First-principles data

| crystal | space group | method | result |
|---|---|---|---|
| ULa10S16 | P-4 | DFT-r2SCAN | electrons per atom (filled shells, S 3p) 4.6; band centre from the Fermi level (filled shells, S 3p) -4.25 eV |
| ScAgAuZn | F-43m, cubic | DFT-r2SCAN | volume 17.3 Å³/atom |